hybrid DFT (HSE06) run on beta-Ga2O3 (C2/m), C on O's site next to Ca on Ga's site, charge 0, spin 1/2, on the O site with 3 Ga at a mean 1.91 Å and the Ga site with 6 O at a mean 2.00 Å, about C1 symmetry, nucleus: Ga with 5 O at 1.99 to 2.08 Å and 1 C at 2.06 Å, 2.06 Å from the atom with the most spin (remark: the isotropic part lacks core polarization) finished: principal ⁶⁹Ga hyperfine value (smallest in size) = -41.5 MHz, principal ⁶⁹Ga hyperfine value (middle in size) = -57.4 MHz, principal ⁶⁹Ga hyperfine value (largest in size) = -61.3 MHz
hybrid DFT (HSE06) run on α-GaN, nearest-neighbor Sc_Ga–V_Ga pair, charge -2, spin 1/2, about C1 symmetry, nucleus: Ga with 4 N at 1.92 to 1.95 Å, 1.93 Å from the atom with the most spin (remark: the isotropic part lacks core polarization) finished: principal ⁶⁹Ga hyperfine value (smallest in size) = -90.4 MHz, principal ⁶⁹Ga hyperfine value (middle in size) = -98.3 MHz, principal ⁶⁹Ga hyperfine value (largest in size) = -102 MHz
hybrid DFT (HSE06) run on zinc-blende GaP (F-43m), Ti on Ga's site, charge 0, spin 1/2, about D2 symmetry, nucleus: Ga with 4 P at 2.35 to 2.36 Å, 3.89 Å from the atom with the most spin, mean of 4 alike (remark: the isotropic part lacks core polarization) finished: principal ⁶⁹Ga hyperfine value (smallest in size) = 62.4 MHz, principal ⁶⁹Ga hyperfine value (middle in size) = 62.6 MHz, principal ⁶⁹Ga hyperfine value (largest in size) = 70.4 MHz
hybrid DFT (HSE06) run on zinc-blende GaAs (F-43m), Hf on Ga's site, charge 0, spin 1/2, about D2 symmetry, nucleus: Ga with 4 As at 2.44 to 2.46 Å, 4.07 Å from the atom with the most spin, mean of 4 alike (remark: the isotropic part lacks core polarization) finished: principal ⁶⁹Ga hyperfine value (smallest in size) = 199 MHz, principal ⁶⁹Ga hyperfine value (middle in size) = 199 MHz, principal ⁶⁹Ga hyperfine value (largest in size) = 211 MHz